DFT results

Al4 Ir1 Ni2 Pt1 (space group Pmm2, orthorhombic)
functional: MACE-MPA-0 (machine-learned potential)
E_f: -0.79 eV atom⁻¹

MgPbBr4 (space group P2/m)
functional: r2SCAN+D3(BJ)
mean atomic volume: 31.0 Å³/atom

Be1 Mg1 Te4 Zn2 (space group P3m1, trigonal)
functional: PBEsol+U
mh* (harmonic average over directions): 0.348 m₀

YFClI (space group R3m)
functional: HISS
calculated direct gap Eg,dir: 4.187 eV